r2SCAN+rVV10 gives Lu-doped wurtzite GaN with Lu on 33.3% of cation sites ((0001) film, -1% epitaxial strain, one Ga32Lu16N48 SQS supercell) an average bond length of Ga of 1.961 angstrom.